{"compound": "Bi1 Cl3", "space_group": "Pmmn, orthorhombic", "method": "optPBE-vdW", "onset energy of strong light absorption (abs. coeff. 10/μm) [eV]": 3.559, "reflectivity R(λ = 589 nm) [%]": 17.72, "n at 589 nm": 2.454, "extinction coefficient κ (λ = 589 nm)": 0.000, "n at 193 nm": 1.028, "extinction coefficient κ (λ = 193 nm)": 1.575}
{"compound": "Co1 Si1 W1", "space_group": "F-43m, cubic", "method": "SevenNet-l3i5 (machine-learned potential)", "mean atomic volume [Å^3/atom]": 14.3}